## Ag2CuMg3 [P4/mmm]
r²SCAN results
basal-plane ρe-ph at 300 K: 4.002 μΩ·cm
phonon-limited resistivity along the c axis at 300 K: 4.371 μΩ·cm
EPC constant λ: 0.245
electronic mean free path ℓ at 300 K: 23.80 nm

## YAlO3 (yttrium orthoaluminate) [Pmc21]
r²SCAN results
lattice parameter a: 3.470 Å
cell parameter along the b axis: 5.696 Å
cell length c: 5.534 Å
theoretical density: 4.975 g/cm³
mean nearest-neighbour distance: 1.915 Å
lab value: YAlO3 (perovskite, Pnma): density = 5.37 g/cm³ (single crystal)

## GeSn2C3 [P3m1]
r2SCAN-L results
volume: 14.8 Å³/atom

## BaPtTlSn2 [Imm2]
MACE-MPA-0 (machine-learned potential) results
softest optical mode frequency at q = 0 (negative if unstable): 41.98 cm^-1